Simulation summary

At the r2SCAN+rVV10 level, Sc2Ge2Te5 (space group Pm) shows a ρ of 5.61 g/cm^3, an energy relative to the most stable decomposition products of 57 meV atom⁻¹ and a cohesive energy E_c of 4.00 eV atom⁻¹.

At the r2SCAN+rVV10 level, Hf₂O₆Sn (space group P2₁/c, no. 14) shows a V/N of 11.6 Å³ per atom.

According to PBEsol, Ni₃Pd₂ (space group R3̄m, no. 166) has a formation energy of 0.08 eV atom⁻¹.

According to r2SCAN+rVV10, NbS₅W (space group P2₁/m, no. 11) has a ρ of 4.86 g/cm^3, an energy relative to the most stable decomposition products of 61 meV atom⁻¹, a cohesive energy E_c of 5.25 eV atom⁻¹ and a density of states at the Fermi level of 0.09 per eV per atom.

At the r2SCAN+rVV10 level, In₂PdSe₆Si (space group P1̄, no. 2) shows a formation energy of -0.54 eV atom⁻¹.

At the r2SCAN+rVV10 level, the (100) surface of BiPaCl8 (space group Pnma) shows a surface formation energy of 0.08 J m-2.

According to r2SCAN, Gd2Mg2O5 (space group P-1) has a ρ of 6.20 g/cm^3 and a cohesive energy E_c of 6.06 eV atom⁻¹.

According to r2SCAN+rVV10, F₇IrTe (space group Cmmm, no. 65) has a V/N of 15.1 Å³ per atom.